First-principles data

tetragonal (P42/nmc) HfO2 with Mg on 6.25% of the cation sites and compensating vacancies on 3.12% of the O sites, stress-free, one quasi-random Hf30Mg2O62 cell | r2SCAN+rVV10 (remark: the tetragonal cell is distorted, and is tetragonal only on average) | V/N_cation 32.85 Å^3
titanium-doped Hf0.5Zr0.5O2, antipolar orthorhombic phase (Pbca), dopant concentration 6.25% of cation sites, lattice-matched to the polar phase's (001) plane under +3% biaxial strain, own minimum-energy orientation, cation disorder from a single Hf15Zr15Ti2O64 SQS | r2SCAN+rVV10 | V/N_cation 34.00 Å^3 | average biaxial film stress σf (compressive negative) 11.4 GPa
Yb-substituted wurtzite GaN (8.33% cation-site substitution), zero stress, one Ga44Yb4N48 special quasirandom structure (SQS) | r2SCAN+rVV10 | V/N_cation 23.43 Å^3 | ratio of the c to the a lattice parameter 1.614 | average internal cell parameter u, in units of c 0.3790
AlN (wurtzite), B content 8.33% of all cation sites, adjacent basal planes filled in turn by B, Al44B4N48 cell at its equilibrium lattice parameters | r2SCAN+rVV10 | V/N_cation 20.03 Å^3 | ratio of the c to the a lattice parameter 1.596 | average internal cell parameter u, in units of c 0.3803
antipolar orthorhombic (Pbca) HfO2 with Sr on 3.12% of the cation sites and compensating vacancies on 1.56% of the O sites, clamped to the polar phase's (111) plane at +1% biaxial strain, in its own lowest orientation, one quasi-random Hf31SrO63 cell | r2SCAN+rVV10 | V/N_cation 33.71 Å^3 | average biaxial film stress σf (compressive negative) 4.6 GPa
AlN:Gd (8.33 cat%), layered hexagonal structure with the layers fixed flat, zero stress, one Al44Gd4N48 special quasirandom structure (SQS) | r2SCAN+rVV10 | V/N_cation 20.76 Å^3 | ratio of the c to the a lattice parameter 1.273
yttrium-doped HfO2 in the polar Pca2_1 phase, Y on 6.25% of cation sites with compensating V_O on 1.56% of O sites, (001) film, biaxial strain ε = +2%, one quasi-random cation arrangement in a Hf30Y2O63 cell | r2SCAN+rVV10 | V/N_cation 34.44 Å^3 | average polar anion displacement relative to the fluorite structure 0.252 Å | average biaxial film stress σf (compressive negative) 8.4 GPa
antipolar orthorhombic (Pbca) HfO2 with Zr on 25% of the cation sites, stress-free, one quasi-random Hf24Zr8O64 cell | r2SCAN+rVV10 | V/N_cation 33.06 Å^3
antipolar Pbca phase of HfO2 with In and Nb substituted on 12.5% and 12.5% of the cation sites, respectively, zero stress, one Hf24In4Nb4O64 special quasirandom structure (SQS) | r2SCAN+rVV10 | V/N_cation 32.80 Å^3
polar o-Hf0.5Zr0.5O2 with 6.25% of the cations replaced by Ce, (001) epitaxial film, -2% biaxial strain, alloy modeled by one Hf15Zr15Ce2O64 SQS, polarization reversal of 32 formula units along the lowest path found without constraints | r2SCAN+rVV10 | saddle-point volume per cation site 33.23 Å^3 | calculated E_gap (at the transition state) 2.54 eV
P42/nmc Hf0.75Zr0.25O2 containing 3.12% uncompensated V_O per O site, zero stress, one Hf24Zr8O62 special quasirandom structure (SQS) | r2SCAN+rVV10 | V/N_cation 32.97 Å^3
Zn/Zr co-substituted AlN in the layered hexagonal phase, kept flat, with cation-site fractions of 16.7% and 16.7%, respectively, zero stress, one Al32Zn8Zr8N48 special quasirandom structure (SQS) | r2SCAN+rVV10 | V/N_cation 21.69 Å^3 | ratio of the c to the a lattice parameter 1.288
orthorhombic antipolar Hf0.5Zr0.5O2 (space group No. 61, Pbca) containing yttrium on 6.25% of its cation sites and charge-balancing oxygen vacancies on 1.56% of its O sites, lattice-matched to the polar phase's (111) plane under -3% biaxial strain, own minimum-energy orientation, cation disorder from a single Hf15Zr15Y2O63 SQS | r2SCAN+rVV10 | V/N_cation 32.51 Å^3 | average biaxial film stress σf (compressive negative) -12.8 GPa
Sc-substituted wurtzite AlN (41.7% cation-site substitution), film orientation (0001), biaxial strain +3%, one Al28Sc20N48 SQS, switching path: uniform, via layered hexagonal | r2SCAN+rVV10 | saddle-point volume per cation site 21.96 Å^3 | axial ratio c/a of the saddle-point configuration 1.283 | calculated E_gap (at the transition state) 1.60 eV
antipolar orthorhombic (Pbca) ZrO2 with Y on 6.25% of the cation sites and compensating vacancies on 1.56% of the O sites, clamped to the polar phase's (001) plane at -1% biaxial strain, in its own lowest orientation, one quasi-random Zr30Y2O63 cell | r2SCAN+rVV10 | V/N_cation 33.73 Å^3 | average biaxial film stress σf (compressive negative) -3.0 GPa
HfO2, polar orthorhombic phase (Pca21), in-plane lattice fixed to the polar phase's (011) plane at -3% biaxial strain, most stable orientation of this phase | r2SCAN+rVV10 | V/N_cation 32.04 Å^3 | average biaxial film stress σf (compressive negative) -12.9 GPa
cerium-doped ZrO2, antipolar orthorhombic phase (Pbca), dopant concentration 6.25% of cation sites, lattice-matched to the polar phase's (111) plane under -1% biaxial strain, own minimum-energy orientation, cation disorder from a single Zr30Ce2O64 SQS | r2SCAN+rVV10 | V/N_cation 33.81 Å^3 | average biaxial film stress σf (compressive negative) -3.2 GPa
P42/nmc tetragonal ZrO2 containing 6.25% cerium on the metal sites, zero stress, one Zr30Ce2O64 special quasirandom structure (SQS) | r2SCAN+rVV10 | V/N_cation 33.97 Å^3
polar orthorhombic (Pca21) HfO2 with Al on 6.25% of the cation sites and compensating vacancies on 1.56% of the O sites, with the dopants filling adjacent cation planes in turn, normal to the polar phase's b axis, stress-free, Hf30Al2O63 cell, lowest unconstrained path found for polarization reversal in 32 formula units | r2SCAN+rVV10 | saddle-point volume per cation site 33.04 Å^3 | calculated E_gap (at the transition state) 4.68 eV
HfO2 in the polar orthorhombic Pca2_1 structure with Y replacing 12.5% and Ce replacing 6.25% of the cations, charge-balanced by vacancies on 3.12% of the O sites, cell relaxed to zero stress, single Hf26Y4Ce2O62 SQS, all units switched together through Pbcm, oxygen penetrating the cation planes | r2SCAN+rVV10 (remark: the polar phase is strongly distorted) | saddle-point volume per cation site 34.09 Å^3 | calculated E_gap (at the transition state) 1.99 eV
wurtzite ZnO, (0001) film at -1% biaxial strain, uniform polarization reversal through the layered hexagonal structure | r2SCAN+rVV10 | saddle-point volume per cation site 21.65 Å^3 | axial ratio c/a of the saddle-point configuration 1.536 | calculated E_gap (at the transition state) 1.42 eV
polar orthorhombic (Pca21) HfO2 with Al on 6.25% of the cation sites and Nb on 6.25% of the cation sites, stress-free, one quasi-random Hf28Al2Nb2O64 cell, lowest unconstrained path found for polarization reversal in 32 formula units | r2SCAN+rVV10 | saddle-point volume per cation site 33.09 Å^3 | calculated E_gap (at the transition state) 3.68 eV
Er-doped zinc-blende AlN (50% of cations replaced), zero stress, one Al24Er24N48 special quasirandom structure (SQS) | r2SCAN+rVV10 | V/N_cation 27.14 Å^3
orthorhombic antipolar HfO2 (space group No. 61, Pbca) containing dysprosium on 18.8% of its cation sites and charge-balancing oxygen vacancies on 4.69% of its O sites, zero stress, one Hf26Dy6O61 special quasirandom structure (SQS) | r2SCAN+rVV10 (remark: a more distorted form of the stress-free antipolar phase is lower) | V/N_cation 34.10 Å^3
polar orthorhombic (Pca21) Hf0.5Zr0.5O2 with Sc on 12.5% of the cation sites and compensating vacancies on 3.12% of the O sites, stress-free, one quasi-random Hf14Zr14Sc4O62 cell, uniform polarization reversal with the polar and spacer layers swapping roles | r2SCAN+rVV10 | saddle-point volume per cation site 33.49 Å^3 | calculated E_gap (at the transition state) 4.24 eV
HfO2 in the polar orthorhombic Pca2_1 structure with Gd replacing 6.25% and Ce replacing 3.12% of the cations, charge-balanced by vacancies on 1.56% of the O sites, zero stress, one Hf29Gd2CeO63 special quasirandom structure (SQS) | r2SCAN+rVV10 | V/N_cation 33.79 Å^3 | average polar anion displacement relative to the fluorite structure 0.264 Å
AlN constrained to the flat-layered hexagonal structure and containing 6.25% Zn on a cation basis plus compensating V_N on 2.08% of the N sublattice, zero stress, one Al45Zn3N47 special quasirandom structure (SQS) | r2SCAN+rVV10 | V/N_cation 19.66 Å^3 | ratio of the c to the a lattice parameter 1.256
tetragonal (P42/nmc) HfO2 with Ce on 6.25% of the cation sites, clamped to the polar phase's (111) plane at +1% biaxial strain, in its own lowest orientation, one quasi-random Hf30Ce2O64 cell | r2SCAN+rVV10 (remark: the tetragonal cell is distorted, and is tetragonal only on average; the atoms moved further after the cell was relaxed, which leaves some stress) | V/N_cation 33.82 Å^3 | average biaxial film stress σf (compressive negative) 0.4 GPa
Ca/V co-substituted AlN in the layered hexagonal phase, kept flat, with cation-site fractions of 4.17% and 2.08%, respectively, zero stress, one Al45Ca2VN48 special quasirandom structure (SQS) | r2SCAN+rVV10 | V/N_cation 19.92 Å^3 | ratio of the c to the a lattice parameter 1.258
wurtzite GaN with Zn on 8.33% of the cation sites and Si on 8.33% of the cation sites, (0001) film at +2% biaxial strain, one quasi-random Ga40Zn4Si4N48 cell | r2SCAN+rVV10 | V/N_cation 23.00 Å^3 | ratio of the c to the a lattice parameter 1.583 | average internal cell parameter u, in units of c 0.3814 | average biaxial film stress σf (compressive negative) 8.2 GPa
wurtzite GaN co-doped with Mg (16.7% of cation sites) and Nb (8.33% of cation sites), zero stress, one Ga36Mg8Nb4N48 special quasirandom structure (SQS) | r2SCAN+rVV10 | V/N_cation 23.54 Å^3 | ratio of the c to the a lattice parameter 1.610 | average internal cell parameter u, in units of c 0.3791
scandium-doped Hf0.5Zr0.5O2 in the polar Pca2_1 phase, Sc on 6.25% of cation sites with compensating V_O on 1.56% of O sites, Hf15Zr15Sc2O63 SQS (one configuration), (001) film strained biaxially by +3%, collective polarization reversal, anions crossing the cation planes, Pbcm-mediated | r2SCAN+rVV10 | saddle-point volume per cation site 33.77 Å^3 | calculated E_gap (at the transition state) 3.46 eV